PBEsol ΔSCF on r2SCAN+rVV10 geometries predicts that a surface Cu atom (bonded to 9 Cu, and to Co of the adsorbate; level with the adsorbate-free surface's top heavy atom; one of 2 alike) beside the adsorbed product of the step CoCp(CO)2 → Co(C5H5)(CO)* + CO* on uncovered (111) face of copper (coverage = 1.14/nm2) (remark: its lab check passed, but had no case like this; not fully relaxed in its magnetic state; the product may have lower forms) has a Cu 2p3/2 BE (vs. EF, one-point calibration to experiment) of 932.56 eV and a Cu 2p3/2 chemical shift referenced to the substrate's own Cu 2p3/2 line of -0.25 eV.